Computed values

| formula | space group | case | functional | remark | effective mass of electrons [m_e] |
|---|---|---|---|---|---|
| SrHfO2 | R3m | - | TPSS | doubtful | 0.88 |
| Cd2YNbO6 | Cc | cell parameters taken from Mg2YNbO6 | PBE | - | 0.83 |